organosilicate glass (SiCOH) with one methyl group to three Si (modelled as Si30C10O55H30), one CO2 molecule, at one cell's bottleneck, in a ring of 11 Si and 11 O atoms, centred 1.64 Å from the nearest atom of the undisturbed glass, closest contact O to H 2.38 Å by r2SCAN on r2SCAN+rVV10 geometries (remark: not checked against measurements; the glass is a bond-switching model) → activation energy for permeation, from the gas phase to the top of the easiest path through the glass 0.54 eV, migration energy Em (deepest site to the peak of the lowest-barrier path across the glass) 0.70 eV
a-SiOC (9 at.% C, H-free, Si42C10O64 supercell), one triplet O2 molecule by r2SCAN on r2SCAN+rVV10 geometries (remark: not checked against measurements; the glass is a bond-switching model; the search can miss sites where the gas takes an electron or reacts; in some cells the barrier is only a lower bound for its path) → median Ea for permeation (highest transition state on the easiest route through the glass vs. the free gas, n = 5 cells) 0.54 eV, median diffusion barrier over 5 cells (highest point on the lowest-barrier path through the glass, relative to the lowest-energy site) 0.64 eV
glassy Ta2O5, one N2 molecule, at one cell's limiting aperture, a ring window of 5 Ta and 5 O atoms, centered 1.58 Å from the closest atom of the undeformed glass, nearest contact N–O 2.21 Å by rev-vdW-DF2 on r2SCAN+rVV10 geometries (remark: not checked against measurements; a learned potential made the glass; bonds of the glass change) → activation energy for permeation, from the gas phase to the top of the easiest path through the glass 3.89 eV, migration energy Em (deepest site to the peak of the lowest-barrier path across the glass) 3.05 eV
Si27C18O45H54 supercell representing low-k OSG (SiCOH) with 2 terminal methyls per 3 Si, one He atom, in the limiting constriction of one cell, whose centre lies 1.88 Å from the nearest atom of the undistorted network, shortest contact 2.03 Å for He···H by PBE0-D3(BJ) on r2SCAN+rVV10 geometries (remark: not checked against measurements; the glass is a bond-switching model) → activation energy for permeation, from the gas phase to the top of the easiest path through the glass 0.16 eV, migration energy Em (deepest site to the peak of the lowest-barrier path across the glass) 0.19 eV
SiN:H (amorphous, H content 20 at.%, model Si44N62H26), one NH3 molecule by PBE0-D3(BJ) on r2SCAN+rVV10 geometries (remark: not checked against measurements; the glass is a bond-switching model; for the intact gas, which may also react with the glass; in some cells a lower path may be missing) → median Ea for permeation (highest transition state on the easiest route through the glass vs. the free gas, n = 5 cells) 1.57 eV
Si36F8O68 model of FSG (SiOF) containing 7 atom % F, one Kr atom, at one cell's limiting aperture, a ring window of 8 Si and 8 O atoms, centered 2.41 Å from the closest atom of the undeformed glass, nearest contact Kr–O 2.83 Å by rev-vdW-DF2 on r2SCAN+rVV10 geometries (remark: not checked against measurements; the glass is a bond-switching model) → activation energy for permeation, from the gas phase to the top of the easiest path through the glass 0.79 eV, migration energy Em (deepest site to the peak of the lowest-barrier path across the glass) 1.07 eV
OH-containing amorphous SiO2 (OH/Si molar ratio 1/6, cell composition Si36O75H6), one Ar atom, bottleneck in one glass cell, ring composition 11 Si + 11 O, center-to-nearest-atom distance 1.51 Å in the unperturbed host, shortest contact r(Ar···H) = 2.49 Å by r2SCAN on r2SCAN+rVV10 geometries (remark: not checked against measurements; the glass is a bond-switching model) → activation energy for permeation, from the gas phase to the top of the easiest path through the glass 1.60 eV, migration energy Em (deepest site to the peak of the lowest-barrier path across the glass) 1.64 eV
glassy Si4O5N2, one N2 molecule, passing through one cell's bottleneck, a ring of 7 Si, 3 N and 4 O, centre 2.13 Å from the closest atom of the undisturbed matrix, closest approach of guest N to host O 2.53 Å by rev-vdW-DF2 on r2SCAN+rVV10 geometries (remark: not checked against measurements; a learned potential made the glass) → activation energy for permeation, from the gas phase to the top of the easiest path through the glass 1.29 eV, migration energy Em (deepest site to the peak of the lowest-barrier path across the glass) 1.31 eV
amorphous TiO2, one H2 molecule, at one cell's bottleneck, in a ring of 4 Ti and 4 O atoms, centred 1.83 Å from the nearest atom of the undisturbed glass, closest contact H to O 1.91 Å by rev-vdW-DF2 on r2SCAN+rVV10 geometries (remark: not checked against measurements; a learned potential made the glass; for the intact gas, which may also react with the glass) → activation energy for permeation, from the gas phase to the top of the easiest path through the glass 1.46 eV, migration energy Em (deepest site to the peak of the lowest-barrier path across the glass) 1.28 eV
Si32C16O48H32 model of organosilicate glass (SiCOH) in which one bridge in four is CH2, one NH3 molecule, one simulation cell's bottleneck, Si8C3O5 ring, centered 2.3 Å from the closest atom of the pristine glass, closest contact H···H = 1.88 Å by r2SCAN+rVV10 (remark: not checked against measurements; the glass is a bond-switching model) → activation energy for permeation, from the gas phase to the top of the easiest path through the glass 0.12 eV, migration energy Em (deepest site to the peak of the lowest-barrier path across the glass) 0.61 eV, zero-point energy correction to the permeation barrier 0.08 eV
densified amorphous SiO2, one CO molecule, at one cell's bottleneck, in a ring of 7 Si and 7 O atoms, centred 2.03 Å from the nearest atom of the undisturbed glass, closest contact C to O 2.41 Å by r2SCAN on r2SCAN+rVV10 geometries (remark: not checked against measurements; the glass is a bond-switching model) → activation energy for permeation, from the gas phase to the top of the easiest path through the glass 2.16 eV, migration energy Em (deepest site to the peak of the lowest-barrier path across the glass) 1.96 eV
amorphous SiOₓ with x = 1.75 (modelled as Si40O70), one H2O molecule, at one cell's bottleneck, in a ring of 7 Si and 6 O atoms, centred 2.37 Å from the nearest atom of the undisturbed glass, closest contact H to O 1.94 Å by rev-vdW-DF2 on r2SCAN+rVV10 geometries (remark: not checked against measurements; the glass is a bond-switching model) → activation energy for permeation, from the gas phase to the top of the easiest path through the glass 0.08 eV, migration energy Em (deepest site to the peak of the lowest-barrier path across the glass) 0.60 eV
Si28B6P4O75 glass (a borophosphosilicate with Si, B and P in the atomic proportions 14:3:2), one H2O molecule, one cell's bottleneck, 8 Si/2 B/1 P/11 O ring, center 2.04 Å from nearest pristine-glass atom, min. contact 1.58 Å (H–O) by PBE0-D3(BJ) on r2SCAN+rVV10 geometries (remark: not checked against measurements; the glass is a bond-switching model; a lower path may be missing) → activation energy for permeation, from the gas phase to the top of the easiest path through the glass 0.23 eV, migration energy Em (deepest site to the peak of the lowest-barrier path across the glass) 0.85 eV
hydrogenated amorphous silicon (a-Si:H) containing 10% hydrogen (H12Si108 supercell), one HF molecule by PBE0-D3(BJ) on r2SCAN+rVV10 geometries (remark: not checked against measurements; a learned potential made the glass; for the intact gas, which may also react with the glass; in some cells a lower path may be missing, or another electronic state may be lower, or one of the path's saddles is unconfirmed, so the barrier may be too low) → median Ea for permeation (highest transition state on the easiest route through the glass vs. the free gas, n = 5 cells) 2.51 eV, median diffusion barrier over 5 cells (highest point on the lowest-barrier path through the glass, relative to the lowest-energy site) 2.83 eV
amorphous SiOCN with 11 at.% H (Si40O40N18C10H14 model), one H2O molecule, in the limiting constriction of one cell, whose centre lies 3.09 Å from the nearest atom of the undistorted network, shortest contact 2.18 Å for H···O by rev-vdW-DF2 on r2SCAN+rVV10 geometries (remark: not checked against measurements; the glass is a bond-switching model; for the intact gas, which may also react with the glass; the top is approximate, as no saddle converged) → activation energy for permeation, from the gas phase to the top of the easiest path through the glass -0.45 eV, migration energy Em (deepest site to the peak of the lowest-barrier path across the glass) 0.28 eV
amorphous HfSiO4, one Kr atom, at one cell's bottleneck, in a ring of 4 Hf, 2 Si and 6 O atoms, centred 2.04 Å from the nearest atom of the undisturbed glass, closest contact Kr to O 2.67 Å by PBE0-D3(BJ) on r2SCAN+rVV10 geometries (remark: not checked against measurements; a learned potential made the glass; the top is approximate, as no saddle converged) → activation energy for permeation, from the gas phase to the top of the easiest path through the glass 2.06 eV, migration energy Em (deepest site to the peak of the lowest-barrier path across the glass) 2.44 eV